Simulation summary

* Sn<sub>3</sub>Cu<sub>12</sub>Sb (Fmm2): PBEsol density of states within about 0.4 eV of the Fermi level 0.252 states/eV per atom
* Ga<sub>4</sub>Pt<sub>6</sub>CaSr (P6/mmm): r²SCAN-L (remark: doubtful) density of states within about 0.4 eV of the Fermi level 0.248 states/eV per atom